Computed values

- ZnAsF7 (space group Imma): r²SCAN specific heat at constant volume at 298 K 0.647 J/g·K
- Zn3CaO4 (space group Cm): r²SCAN specific heat at constant volume at 298 K 0.538 J/g·K
- PtGeTe (space group P213): r²SCAN specific heat at constant volume at 298 K 0.180 J/g·K
- GeVO4 (space group I-4): r²SCAN+U specific heat at constant volume at 298 K 0.569 J/g·K
- Cu2V2O7 (space group Fdd2): r²SCAN specific heat at constant volume at 298 K 0.595 J/g·K
- AlMo4S8 (space group F-43m): r²SCAN specific heat at constant volume at 298 K 0.412 J/g·K
- glauberite (sodium calcium sulfate): r²SCAN specific heat at constant volume at 298 K 0.797 J/g·K
- ZnAgF3 (space group R-3): r²SCAN specific heat at constant volume at 298 K 0.487 J/g·K